Formula, Symmetry, Case, Functional, Result
PbBeSTe, R3m, -1.2% uniaxial strain along [11-20], rev-vdW-DF2, volume 23.2 Å³ per atom
ordered CdSe₀.₇₅Te₀.₂₅, P3m1, -2.4% biaxial strain in the (0001) plane, DFT-HSE06, computed band gap 0.77 eV